We ran PBEsol+D3 on the (110) surface of MgAu2Bi in P4/mmm (9.7 Å film) and found that its workfunction is 4.22 eV.

We ran SOGGA on a Mg8Pt2Ni(1 1 0) slab in C2/m (8.5 Å film) and found that its workfunction is 3.53 eV.

When a (100) film of PtZn3 (about 8 Å thick, with Ni for the outermost Pt) is calculated with r2SCAN (remark: doubtful), the workfunction is 4.43 eV.

We ran r2SCAN on a MgHf2Ir3(1 1 0) slab in P4/mmm (8.9 Å film) and found that its workfunction is 4.45 eV.

When the (111) surface of Ra2Sn in Fm-3m (19.6 Å film) is calculated with LDA+SOC, the workfunction is 2.30 eV.

We ran PBEsol on a RuO3(11-20) slab in P6322 (7.1 Å film) and found that its workfunction is 6.59 eV.

We ran HSE06 on a Sc2ZrO(10-10) slab in P63/mmc (10.9 Å film) and found that its workfunction is 2.75 eV.

When an AuAg2S2(1 0 1) slab in I4/mmm (7.2 Å film) is calculated with r2SCAN, the workfunction is 5.63 eV.

We ran BLYP on a RuCo2Ni3Al6(1 0 0) slab in P2/m (18.1 Å film) and found that its workfunction is 4.21 eV.

When a CsRh2As2(1 0 1) slab in I4/mmm (7.7 Å film) is calculated with r2SCAN, the workfunction is 3.87 eV.

We ran HSE06 on a Ca2ZnGa6(1 1 0) slab in C2/m (5.0 Å film) and found that its workfunction is 2.77 eV.

When the (11-20) surface of SrMg2Zn2In2 in R-3m (11.5 Å film) is calculated with GAM, the workfunction is 3.57 eV.

When the (11-20) surface of Be6NiZn in R-3m (5.5 Å film) is calculated with r2SCAN, the workfunction is 5.03 eV.

We ran r2SCAN on an In3SbTe2(10-10) slab in P-3m1 (14.9 Å film) and found that its workfunction is 4.48 eV.

When the (110) surface of MgYScAl in F-43m (5.0 Å film) is calculated with PBEsol, the workfunction is 3.67 eV.

Measurements on Cu3Ge (ε1 (orthorhombic), Pmmn) find a work function of 4.47 eV (film, epitaxial on c-plane sapphire, twinned, average over surface, KPFM). We ran r2SCAN on an epsilon1-Cu3Ge(0 0 1) slab in Pmmn (13.5 Å film) and found that its workfunction is 4.60 eV.

When the (001) surface of Sc5GeS4 in I4/m (10.4 Å film) is calculated with WC, the workfunction is 3.24 eV.

We ran r2SCAN on a FePd2Cu(1 0 0) slab in I4/mmm (5.8 Å film) and found that its workfunction is 4.63 eV.

We ran MGGAC on a MgInSnBi(1 1 0) slab in P4mm (9.7 Å film) (remark: doubtful: the cells may differ in a second way, such as a distortion that only some of them made, so their differences needn't come from the stated change) and found that its workfunction is 4.28 eV.

We ran HSE12s+SOC on a NbSi(0 0 1) slab in P213 (5.0 Å film) and found that its workfunction is 3.84 eV.

When a Zr4TaN4(0 0 1) slab in I4/m (9.2 Å film) is calculated with HSE06, the workfunction is 2.93 eV.

We ran HSEsol on a MgPd2As(0 0 1) slab in Pnma (5.6 Å film) and found that its workfunction is 4.62 eV.

When a TaW4Ir5(1 1 0) slab in P4/mmm (5.9 Å film) is calculated with PBEsol, the workfunction is 4.89 eV.

When an Ir3Zn(1 0 0) slab in I4/mmm (9.6 Å film) is calculated with vdW-DF, the workfunction is 5.05 eV.

When the (010) surface of TaRuSi in P21/m (7.4 Å film) is calculated with r²SCAN+SOC, the workfunction is 4.54 eV.

When a Ti4CN3(0 1 0) slab in P2/c (12.0 Å film) is calculated with r²SCAN+D3(BJ), the workfunction is 2.91 eV.

We ran r2SCAN on a (010) film of SrCaGa2 (about 8 Å thick (on the ordered crystal's own axes), with Cd for the outermost Ca) and found that its workfunction is 3.38 eV.

We ran r2SCAN on an IrInO4(0 0 1) slab in P2/c (10.6 Å film) and found that its workfunction is 5.90 eV.

When a PtSbTe(0 0 1) slab in P213 (13.1 Å film) is calculated with HSE06, the workfunction is 4.74 eV.

When a La5Sn2Ge(0 1 0) slab in Pbam (12.7 Å film) is calculated with r2SCAN, the workfunction is 2.63 eV.

When a Fe2Pd5(0 0 1) slab in C2/c (3.5 Å film) is calculated with HISS, the workfunction is 4.30 eV.

We ran PBEsol on a sheet of HfSTe and found that its workfunction is 4.91 eV.